First-principles data

With LDA, we obtain for MoV₂Zn [P4/nmm] a magnetic moment per atom of 0.2 Bohr magnetons per atom.
With r²SCAN, we obtain for ScCd3AlO6 [R3m] (at 16 GPa) (remark: without LO-TO splitting) a highest Γ-point phonon frequency of 789 1/cm.
Calculations on Zr3FeRh2 [P4/mmm] with vdW-DF2 yield a near-Fermi-level density of states (DOS, window half-width ≈ 0.2 eV) of 0.876 states/eV per atom, a degree of spin polarisation around EF of 11.67 % and a maximum spin magnetic moment on a single atom of 1.097 μB.
Calculations on dihafnium silicide (Hf₂Si) [I4/mcm] with r²SCAN yield an atomic volume of 19 Å³ per atom.
With MACE-MPA-0 (machine-learned potential), we obtain for HfLa₂O₆Sr [R3] a B0 of 107 GPa.
Calculations on Cu2InAlS4 [I-42m] (-3% uniaxial strain along [001]) with HSE yield a computed energy gap of 1.8 eV.
Calculations on CoSiTi [P4/nmm] with SevenNet-l3i5 (machine-learned potential) yield a B0 of 151 GPa.
With GGA-PBEsol, we obtain for HfN₃Sc₂ [Immm] a near-Fermi-level density of states (DOS, window half-width ≈ 0.2 eV) of 0.173 states/eV per atom, a G_Hill of 182.8 GPa, a VRH Young's modulus of 436.1 GPa, a direction-averaged ωp of 5.777 eV, a direction-averaged resistivity scaling figure of merit (ρ0λ) of 13.24 10⁻¹⁶ Ω m² and a Poisson's ratio νH in the Hill approximation of 0.193.